First-principles data

- Ge4 Ir1 in P3121, Ta(Ge) defect (site 2 of 3), 1/24 substitution: PET-OMat-S (machine-learned potential) substitution energy 0.69 eV